At the r2SCAN+U level, Na4Co5O9 (space group C2/m) shows a largest site-resolved magnetic moment of 2.30 Bohr magnetons and a spin polarization ratio at the Fermi energy (absolute value) of 100 %.
According to r2SCAN+U+rVV10, Cs2Mn3Cl8 (space group C2/m) has a largest site-resolved magnetic moment of 4.49 Bohr magnetons, a net magnetization of 0.00 T and a ferromagnetic stabilization energy relative to the lowest competing magnetic order of -1 meV per magnetic atom.
According to r2SCAN, RbFe2S3 (space group Cmcm) has a largest site-resolved magnetic moment of 3.09 Bohr magnetons, a net magnetization of 0.00 T and a ferromagnetic stabilization energy relative to the lowest competing magnetic order of -644 meV per magnetic atom.
At the r2SCAN level, the Ta-Re-Ru compound TaReRu2 (space group Fm-3m) shows a largest site-resolved magnetic moment of 1.05 Bohr magnetons, a net magnetization of 0.57 T, a spin polarization ratio at the Fermi energy (absolute value) of 54 % and a ferromagnetic stabilization energy relative to the lowest competing magnetic order of 39 meV per magnetic atom.
At the r2SCAN+U+rVV10 level, V2O3(OH) (space group P21) shows a largest site-resolved magnetic moment of 1.26 Bohr magnetons, a net magnetization of 0.57 T and a ferromagnetic stabilization energy relative to the lowest competing magnetic order of 4 meV per magnetic atom.
At the HSE06 level, LiFeF4 (lithium iron fluoride) (space group Cmmm) shows a largest site-resolved magnetic moment of 4.07 Bohr magnetons, a net magnetization of 0.00 T and a ferromagnetic stabilization energy relative to the lowest competing magnetic order of -1 meV per magnetic atom.
At the r2SCAN+U+rVV10 level, LiMnRuBr6 (lithium manganese ruthenium bromide) (space group C2) (remark: the magnetic order is undecided) shows a largest site-resolved magnetic moment of 4.52 Bohr magnetons, a net magnetization of 0.00 T and a ferromagnetic stabilization energy relative to the lowest competing magnetic order of 0.0 meV per magnetic atom.
At the PBE level, Gd2MoO6 (gadolinium molybdenum oxide) (space group Ccce) shows a largest site-resolved magnetic moment of 6.79 Bohr magnetons, a net magnetization of 0.00 T and a ferromagnetic stabilization energy relative to the lowest competing magnetic order of -7 meV per magnetic atom.
According to r2SCAN+U, CsNiInF6 (cesium nickel indium fluoride) (space group F-43m) has a largest site-resolved magnetic moment of 1.78 Bohr magnetons, a net magnetization of 0.00 T and a ferromagnetic stabilization energy relative to the lowest competing magnetic order of -3.9 meV per magnetic atom.
According to HSE06, CoAlO(AsO4) (space group C2/c) has a largest site-resolved magnetic moment of 2.62 Bohr magnetons, a net magnetization of 0.00 T and a ferromagnetic stabilization energy relative to the lowest competing magnetic order of -2 meV per magnetic atom.
According to PBE, the Sc-Hf-Co compound Sc2HfCo2 (space group I4/mmm) has a largest site-resolved magnetic moment of 0.85 Bohr magnetons, a net magnetization of 0.00 T, a spin polarization ratio at the Fermi energy (absolute value) of 0.0 % and a ferromagnetic stabilization energy relative to the lowest competing magnetic order of -8 meV per magnetic atom.
According to r2SCAN+U, Na4MnOF4 (space group Cm) has a largest site-resolved magnetic moment of 4.03 Bohr magnetons, a net magnetization of 0.00 T and a ferromagnetic stabilization energy relative to the lowest competing magnetic order of -91 meV per magnetic atom.
According to r2SCAN+U, CoSiF6 (space group C2/m) has a largest site-resolved magnetic moment of 2.67 Bohr magnetons, a net magnetization of 0.00 T and a ferromagnetic stabilization energy relative to the lowest competing magnetic order of -1 meV per magnetic atom.
According to r2SCAN+rVV10, PbMnO3 (lead manganese oxide) (space group Fd-3m) has a largest site-resolved magnetic moment of 2.40 Bohr magnetons, a net magnetization of 0.51 T, a spin polarization ratio at the Fermi energy (absolute value) of 89 % and a ferromagnetic stabilization energy relative to the lowest competing magnetic order of 12 meV per magnetic atom.
According to PBE, BaNdCr2O6 (barium neodymium chromium oxide) (space group Fm-3m) (remark: 4f moments left out) has a largest site-resolved magnetic moment of 1.84 Bohr magnetons, a net magnetization of 0.00 T, a spin polarization ratio at the Fermi energy (absolute value) of 0.0 % and a ferromagnetic stabilization energy relative to the lowest competing magnetic order of -115 meV per magnetic atom.
According to r2SCAN+U, NaCoF4 (space group P21/c) has a largest site-resolved magnetic moment of 3.08 Bohr magnetons, a net magnetization of 0.00 T and a ferromagnetic stabilization energy relative to the lowest competing magnetic order of -65 meV per magnetic atom.
According to r2SCAN+U, KNiInF6 (potassium nickel indium fluoride) (space group P312) (remark: the magnetic order is undecided) has a largest site-resolved magnetic moment of 1.75 Bohr magnetons, a net magnetization of 0.16 T and a ferromagnetic stabilization energy relative to the lowest competing magnetic order of 0.0 meV per magnetic atom.
According to r2SCAN+rVV10, Cs6Fe4O9 (cesium iron oxide) (space group C2) has a largest site-resolved magnetic moment of 3.47 Bohr magnetons, a net magnetization of 0.00 T and a ferromagnetic stabilization energy relative to the lowest competing magnetic order of -402 meV per magnetic atom.
According to r2SCAN, LaMnPN (space group P4/nmm) has a largest site-resolved magnetic moment of 1.91 Bohr magnetons, a net magnetization of 0.37 T, a spin polarization ratio at the Fermi energy (absolute value) of 31 % and a ferromagnetic stabilization energy relative to the lowest competing magnetic order of 4 meV per magnetic atom.
At the r2SCAN+U level, Cr2OsO6 (chromium osmium oxide) (space group P42/mnm) shows a largest site-resolved magnetic moment of 2.30 Bohr magnetons, a net magnetization of 0.00 T and a ferromagnetic stabilization energy relative to the lowest competing magnetic order of -32.7 meV per magnetic atom.
At the PBE level, MnB (manganese boride) (space group Pm-3m) shows a largest site-resolved magnetic moment of 0.96 Bohr magnetons, a net magnetization of 0.71 T, a spin polarization ratio at the Fermi energy (absolute value) of 7 % and a ferromagnetic stabilization energy relative to the lowest competing magnetic order of 8 meV per magnetic atom. Experimentally, MnB (Pnma) has a saturation moment per atom of 0.96 μB (0 K).
According to r2SCAN, NaMn2SbTe (space group P4mm) has a largest site-resolved magnetic moment of 4.18 Bohr magnetons, a net magnetization of 0.00 T and a ferromagnetic stabilization energy relative to the lowest competing magnetic order of -342 meV per magnetic atom.
According to r2SCAN+U, NaCa3MnO5 (sodium calcium manganese oxide) (space group C2/m) has a largest site-resolved magnetic moment of 3.32 Bohr magnetons, a net magnetization of 0.00 T and a ferromagnetic stabilization energy relative to the lowest competing magnetic order of -10 meV per magnetic atom.
According to r2SCAN, TlNpO3 (thallium neptunium oxide) (space group P4/mbm) has a largest site-resolved magnetic moment of 1.73 Bohr magnetons, a net magnetization of 0.29 T and a ferromagnetic stabilization energy relative to the lowest competing magnetic order of 2 meV per magnetic atom.
At the r2SCAN+U level, Li2Cr5O7 (space group P-1) shows a largest site-resolved magnetic moment of 3.02 Bohr magnetons, a net magnetization of 0.00 T and a ferromagnetic stabilization energy relative to the lowest competing magnetic order of -102 meV per magnetic atom.
According to r2SCAN, PrMnNi4 (space group F-43m) (remark: 4f moments left out) has a largest site-resolved magnetic moment of 4.23 Bohr magnetons, a net magnetization of 0.78 T, a spin polarization ratio at the Fermi energy (absolute value) of 71 % and a ferromagnetic stabilization energy relative to the lowest competing magnetic order of 34 meV per magnetic atom.
At the r2SCAN+rVV10 level, the Ba-Sr-Tl compound Ba2SrTl (space group I4/m) shows a largest site-resolved magnetic moment of 0.15 Bohr magnetons, a net magnetization of 0.03 T, a spin polarization ratio at the Fermi energy (absolute value) of 99 % and a ferromagnetic stabilization energy relative to the lowest competing magnetic order of 33 meV per magnetic atom.
At the r2SCAN+U+rVV10 level, Cr4Si3F24 (space group R-3) shows a largest site-resolved magnetic moment of 2.39 Bohr magnetons, a net magnetization of 0.21 T and a ferromagnetic stabilization energy relative to the lowest competing magnetic order of -1 meV per magnetic atom.
According to r2SCAN+U, Fe2O3 (iron oxide) (space group C2/c) has a largest site-resolved magnetic moment of 3.95 Bohr magnetons. Experimentally, Fe2O3 (α, corundum, R-3c) has an ordered moment of 5 μB (for Fe, approximate, neutron diffraction).
According to r2SCAN, Mg2Ni3O5 (magnesium nickel oxide) (space group R-3m) has a largest site-resolved magnetic moment of 1.61 Bohr magnetons, a net magnetization of 0.26 T and a ferromagnetic stabilization energy relative to the lowest competing magnetic order of -112 meV per magnetic atom.
At the r2SCAN+rVV10 level, CsNiBr3 (cesium nickel bromide) (space group P63/mmc) shows a largest site-resolved magnetic moment of 1.50 Bohr magnetons, a net magnetization of 0.00 T and a ferromagnetic stabilization energy relative to the lowest competing magnetic order of -110.6 meV per magnetic atom.
At the r2SCAN level, the Mn-Ni-Ir compound Mn4NiIr3 (space group P4/mmm) shows a largest site-resolved magnetic moment of 3.52 Bohr magnetons, a net magnetization of 0.00 T, a spin polarization ratio at the Fermi energy (absolute value) of 0.0 % and a ferromagnetic stabilization energy relative to the lowest competing magnetic order of -86 meV per magnetic atom.